## H interstitial near the m-HfO2(001)/a-SiO2 interface, 4.4 Å into the amorphous SiO2 from interface 2, bonded to 1 O at charge +1, bonded to 1 Si at charge -1
TASK results
remark: one site in one model; a metastable level in HSE06; the same calculation in HSE06 missed its lab check
0/-1 transition energy with respect to the valence-band top of monoclinic HfO2: 1.72 eV